Calculated properties

1. MgV₂O₆ [I4/mmm], temperature: 800: PET-OMAD corrected by PBEsol, by classical dynamics mean linear thermal expansion coefficient from 300 to 800 K by molecular dynamics with a DFT-corrected potential -16.6 ppm/K